1. Hg2 Mg1 Te3 in Cmc2₁: HSE06 calculated VBM–CBM gap 1.1 eV
2. Cu3Au-type Pt₃Sn, +2% (001) biaxial strain: r2SCAN calculated VBM–CBM gap 0.0 eV